Simulation summary

We ran HSE06 on Hg3SSe2 in Cmc2_1 and found that its volume per atom is 28.4 Å^3/atom.
We ran LDA on the (001) surface of K2SCl6 in C2/m (11.1 Å film) and found that its calculated bandgap is 2.14 eV.
We ran SCAN on a neutral Ag vacancy in LiSr2AgO4 in P4/mmm (32-atom simulation cell) (remark: doubtful) and found that its calculated widest band gap in the vicinity of the Fermi level is 0.319 eV.
We ran LDA on Cd3Zn2S3Se2(100) in Imm2 (t_film = 4.0 Å) and found that its valence band maximum below the vacuum level is 5.85 eV.
We ran HSE06 on a neutral P vacancy in CaCdPH in P63mc (32-atom cell, from the pure elements) (remark: doubtful: it includes the strain energy of another functional's geometry) and found that its formation energy E_f is 2.64 eV.
When a film, in (001) orientation, of Sr2Sn (about 10 Å thick, with barium in place of the outermost strontium) is calculated with PBEsol, the electron affinity is 2.11 eV.
We ran HSE06 on MgSc4AgZn2 in R-3m and found that its density of states within about 0.4 eV of the Fermi energy is 0.567 states/eV per atom.
When In substituting for V in B2 VRu in Pm-3m (1 in 16) is calculated with PBEsol, the density of states within about 0.4 eV of the Fermi energy is 1.421 states/eV per atom.
We ran PBEsol on a neutral Ir-on-Zn antisite in Fe2IrZn in Cmmm (32-atom cell) and found that its avg. 1NN radial relaxation around the defect (+ outward, − inward) is -0.003 Å and its greatest distance moved by any host atom is 0.020 Å.
When a (100) film of BaNiO2 (about 14 Å thick, with Se for the outermost O) is calculated with optPBE-vdW, the calculated bandgap is 0.00 eV.
We ran r²SCAN on Ba2AuCuAs2(11-20) in P-6m2 (t_film = 6.6 Å) and found that its calculated bandgap is 0.23 eV.
When a substitutional Co dopant in BC8 elemental silicon (1-in-64 replacement) is calculated with PBEsol (remark: doubtful), the substitutional energy is 0.16 eV.
When a neutral Sb vacancy (next to 1 Ga and 3 In) in InGa3P2Sb2 in R3m (32-site supercell, all Δμ = 0 relative to the elemental phases) is calculated with r²SCAN (remark: doubtful), the formation energy E_f is 1.16 eV.
We ran r²SCAN on GaAlPAs in P3m1 and found that its cell parameter a is 3.925 Å and its lattice parameter c is 6.465 Å.
When a film, in (0001) orientation, of calcium metal (about 13 Å thick, with cadmium in place of the outermost calcium) is calculated with PBEsol, the calculated bandgap is 0.00 eV.
We ran r²SCAN on Ga5Al2N5AsP in Cm and found that its formation energy referenced to the Cm phases of Ga5Al2N5P2 and Ga5Al2N5As2 is 2.476 meV/atom.
When a Ga substitutional on Zn in Cu2ZnSnO4 in Pmm2 (1-in-4 replacement) is calculated with HSE06+D3(BJ), the total spin magnetic moment of the cell is 3 μB and the highest spin magnetic moment among all atomic sites is 0.716 μB.
We ran PET-OMAD-S (machine-learned potential) on Sn6SiGe3 in Imm2 and found that its E_f is 0.06 eV atom⁻¹.
We ran HISS on MgLaSn(100) in P4/nmm (t_film = 4.6 Å) and found that its electron work function is 3.20 eV.
We ran r2SCANh on a Ti substitutional on Sb in SnSb2Te4 in R-3m (1-in-8 replacement) and found that its calculated widest band gap in the vicinity of the Fermi level is 0.578 eV, its calculated gap between the highest occupied and lowest unoccupied levels is 0.578 eV, its total spin magnetic moment of the cell is 1 μB and its highest spin magnetic moment among all atomic sites is 0.948 μB.
We ran r²SCAN on a Cu substitutional on Ag in Y4AgIn in P4/mmm (1-in-4 replacement) and found that its cell parameter a is 3.571 Å, its lattice parameter c is 13.16 Å, its ⟨d_NN⟩ (dopant site, 8-fold coordination) is 3.070 Å and its relative change in mean atomic volume is -0.871 %.
We ran HSE06 on Co2PtNi2(110) in I4/mmm (t_film = 7.3 Å) (remark: doubtful: the run may have ended in a false, metastable or unconverged electronic or spin state) and found that its magnetization M is 1.26 μB/atom.
We ran HSE06 on Si substituting for O (3-fold site) in ZnWO4 in P2/c (1 in 16) and found that its calculated widest band gap in the vicinity of the Fermi level is 2.015 eV and its calculated gap between the highest occupied and lowest unoccupied levels is 2.015 eV.
When Ga8Te3S5 in P1 is calculated with rVV10, the cell parameter a is 3.864 Å, the cell length b is 6.673 Å and the lattice parameter c is 16.59 Å.
When NbGe(001) in P2_13 (t_film = 15.3 Å) is calculated with HSE06, the electron work function is 4.11 eV.
We ran r2SCAN+rVV10 on FePt5(10-10) in P-62m (t_film = 16.5 Å) and found that its electron work function is 5.30 eV.
We ran r²SCAN on Zr5TiIr2 in P-4m2 and found that its E_f is -0.48 eV atom⁻¹.
We ran r²SCAN on a neutral Ge interstitial in RbGeVCl6 in P312 (27-atom cell) and found that its total spin magnetic moment of the cell is 8 μB and its highest spin magnetic moment among all atomic sites is 2.388 μB.
We ran r²SCAN on Cd substituting for Hg in AgCuHgGeSe4 in I-4 (1 in 4) and found that its substitutional energy is -0.95 eV.
We ran r²SCAN on Hf4Ti3CN6 in R3m and found that its cell parameter a is 3.148 Å and its lattice parameter c is 53.26 Å.
When Ra2Sn(111) in Fm-3m (t_film = 19.6 Å) is calculated with r2SCAN+SOC, the valence band maximum below the vacuum level is 2.03 eV.
When a neutral C-on-Si antisite (site 4 of 5) in Ge2Si5C in P3m1 (32-atom simulation cell) is calculated with GFN1-xTB (tight binding), the density of states within about 0.4 eV of the Fermi energy is 0.189 states/eV per atom.